alpha-quartz SiO2, Al-N pair (Al_Si–N_O), charge +1, spin 1/2, about C1 symmetry, nucleus: O with 1 Si at 1.59 Å and 1 Al at 1.69 Å, 2.61 Å from the atom with the most spin | PBEsol on HSE06 geometries | isotropic hyperfine interaction with the oxygen-17 nucleus: -11.2 MHz | uniaxial hyperfine constant b of the oxygen-17 nucleus (A∥ = a + 2b): -2.67 MHz | oxygen-17 quadrupole coupling constant (QCC): -2.86 MHz | ∫(ρ↑ − ρ↓) dV over the atom's Voronoi cell: 0.017 electrons
monoclinic HfO2 in P21/c, N on O's site, charge +2, spin 1/2, on the O site with 3 Hf at a mean 2.08 Å, about C1 symmetry, nucleus: O with 3 Hf at 2.05 to 2.11 Å, 2.71 Å from the atom with the most spin | HSE06 hybrid DFT | isotropic hyperfine interaction with the oxygen-17 nucleus: -8.76 MHz | uniaxial hyperfine constant b of the oxygen-17 nucleus (A∥ = a + 2b): -4.80 MHz | oxygen-17 quadrupole coupling constant (QCC): -0.92 MHz | asymmetry of the EFG tensor: 0.43 | ∫(ρ↑ − ρ↓) dV over the atom's Voronoi cell: 0.027 electrons | s contribution to the site's PAW-sphere spin magnetisation: 0.001 electrons